DFT results

crystal; symmetry; case; method; remark; surface formation energy [J m-2]; observed
Zr3Co2PtAl3; P-62m; (10-10) surface, 6.0 Å film; r2SCAN; -; 2.28; -
CsIF (110) surface; I4/mmm; t_film = 9.3 Å; r2SCAN; -; 0.08; -
M'-type ytterbium tantalate (010) surface; -; t_film = 10.7 Å; PBEsol; -; 0.76; -
Mn-Fe compound MnFe3; I4/mmm; (100) surface, t_film = 5.1 Å; PET-OMat-S (machine-learned potential); -; 2.63; -
cobalt platinum nickel silicide (CoPtNi2Si5); P3m1; (11-20) surface, t_film = 5.6 Å; HSE06; doubtful: it includes the strain energy of another functional's geometry; 1.54; -
Ca-Cu-Al compound CaCuAl; Pnma; (100) surface, t_film = 3.5 Å; r2SCAN; -; 1.01; -
ZrPo; P63/mmc; (10-10) surface, 13.0 Å film; BLYP; doubtful: it includes the strain energy of another functional's geometry; -0.19; -
nickel vanadium selenide (NiV2Se4); C2/m; (010) surface, t_film = 5.0 Å; SG4; doubtful: it includes the strain energy of another functional's geometry; 0.63; -
WTiSiGe3 (100) surface; C2; t_film = 8.4 Å; r2SCAN+SOC; doubtful: it includes the strain energy of another functional's geometry; 1.39; -
cobalt nitride (Co8N); Fm-3m; (111) surface, t_film = 16.4 Å; r2SCAN; doubtful: it includes the strain energy of another functional's geometry; 2.34; -
baddeleyite-type titania (010) surface; -; t_film = 7.3 Å; SCAN; doubtful: it includes the strain energy of another functional's geometry; 2.14; TiO2 (rutile, P42/mnm): mean surface energy 2.2 J/m² (anhydrous surface)
Co-Cu compound CoCu3; C2/m; (010) surface, t_film = 4.9 Å; MACE-MPA-0 (machine-learned potential); -; 1.68; -
silver phosphide (Ag8P); I4/mmm; (110) surface, t_film = 12.1 Å; r2SCAN; -; 1.08; -
barium palladium indium germanide (BaPd2InGe); P4/nmm; (100) surface, t_film = 4.5 Å; HSE06; doubtful: it includes the strain energy of another functional's geometry; 0.69; -
BaCu2P2; P4/nmm; (100) surface, 8.5 Å film; r2SCAN; -; 0.73; -
MgSc4PdCu2; R-3m; (11-20) surface, 9.3 Å film; r2SCAN; -; 1.24; -